First-principles data

We ran r2SCAN on CdHgZn8S2Te8 in Cm and found that its electron effective mass is 0.11 m_e. When ZrS2Br2 in C2/m is calculated with LDA, the electron effective mass is 2.27 m_e.